First-principles data

a mean-field microkinetic model on r2SCAN+rVV10//rev-vdW-DF2 (worse than guessing on published processes) gives Rh thermal ALD on Rh(211) with Rh(CH2CHCH2)(CO)2 as the precursor and H2O as the co-reactant (doses: 10 Pa for 2 s then 100 Pa for 10 s, with 5 s purges) (remark: this model missed its lab check; every site acts as a step edge in the model; the precursor already loosens a ligand as it lands; the model has no sink for the precursor's carbon, so any that stays limits growth; the slab's lower magnetic state isn't used; self-limited growth, with solid C favoured) a net growth per cycle (GPC) of Rh at 200 °C of 0.32 atoms/nm².